Within PBEsol+U, GaFeCaO4 (space group #63) is found to have a largest on-site spin moment of 4.131 μ_B.
Pb substituting for Tl in KTlI2 (space group R-3m) (1 in 7) was studied in HSE (remark: doubtful), where its largest on-site spin moment equals 0.503 μ_B.
MnKCl3 (space group #127) was studied in r2SCAN+rVV10 (remark: not the ground state), where its largest on-site spin moment equals 4.548 μ_B. In experiments on MnKCl3 (orthorhombic, Pnma), the ordered moment is 3.78 μB (for Mn, 1.4 K).
Within TASK, the point defect Va_{S}× (site 3 of 6) in ZrHf3S6Se2 (space group #156) (48-atom host supercell) is found to have a largest on-site spin moment of 0.340 μ_B.
TiV2NbO8 (space group Pm) was studied in HISS, where its largest on-site spin moment equals 1.442 μ_B.
Within LDA+U+SOC, a (001)-oriented layered perovskite NiK2F4 surface (6.5 Å thick layer) (remark: not the ground state) is found to have a largest on-site spin moment of 1.841 μ_B and a maximum absolute local orbital moment of 0.269 μ_B.
Within HSE, the (11-20) surface of Sr2CoCuP2 (space group P-6m2) (7.8 Å film) is found to have a largest on-site spin moment of 1.915 μ_B.
A neutral H interstitial in BeSe (space group P4/nmm) (64-atom cell) was studied in r2SCAN+D3(BJ) (remark: doubtful), where its largest on-site spin moment equals 0.650 μ_B.
Within GGA-PBEsol, a (100)-oriented TaFePb2O6 surface (space group #87) (11.2 Å thick layer) (remark: not the ground state) is found to have a largest on-site spin moment of 3.757 μ_B.
Within WC, CrKS2O8 (space group #147) is found to have a largest on-site spin moment of 2.701 μ_B.
a (100)-oriented CoCu2Sr2O2S2 surface (space group #139) (7.6 Å thick layer) was studied in HSE, where its largest on-site spin moment equals 2.555 μ_B.
Within HSE06+D3(BJ), MoNb2ZrS8 (space group #44) is found to have a largest on-site spin moment of 0.642 μ_B.
a (11-20)-oriented CuAgF6 surface (space group #148) (10.5 Å thick layer) was studied in PBEsol+U (remark: doubtful), where its largest on-site spin moment equals 0.003 μ_B.
Within r²SCAN, VTiSc2O6 (space group #146) (remark: not the ground state) is found to have a largest on-site spin moment of 2.098 μ_B.
a (010)-oriented CrCuBaTe3 surface (space group #11) (6.3 Å thick layer) was studied in optB88-vdW, where its largest on-site spin moment equals 3.711 μ_B.
Within r2SCAN+rVV10, the point defect Va_{Cd}× (site 2 of 3) in Zn4Cd3O7 (space group #160) (42-atom host supercell) is found to have a largest on-site spin moment of 0.474 μ_B.
Within r²SCAN, Re substituting for Zr (4-fold site) in Zr3GeO8 (space group I-42m) (8.33% Re) (remark: doubtful: two programs disagree under PBEsol) is found to have a largest on-site spin moment of 0.543 μ_B.
Within GAM, a sheet of Hf3VTe8 (space group R-3m) (1 layer) (remark: doubtful) is found to have a largest on-site spin moment of 1.939 μ_B.
Within GAM, the point defect Pd_{Ni} in Ni2SiO4 (space group #227) (on 1 of 8 sublattice sites) is found to have a largest on-site spin moment of 1.548 μ_B.
Sr2CrTaO6 (space group I4/m) was studied in GGA-PBEsol (remark: not the ground state), where its largest on-site spin moment equals 2.382 μ_B.
A thin film exposing the (001) face of NiCo2 (roughly 10 Å in thickness, a {100} face of the cubic parent, outermost cobalt substituted with rhodium) was studied in GGA-PBEsol, where its largest on-site spin moment equals 1.794 μ_B.
a (11-20)-oriented CrCuS2 surface (space group #160) (3.5 Å thick layer) was studied in GGA-PBEsol, where its largest on-site spin moment equals 2.677 μ_B.
Within r²SCAN, CuBa2Ge2O7 (space group #113) is found to have a largest on-site spin moment of 0.694 μ_B.
Within HSE, a (11-20)-oriented VNbLi2Se4 surface (space group #187) (3.4 Å thick layer) is found to have a largest on-site spin moment of 2.006 μ_B.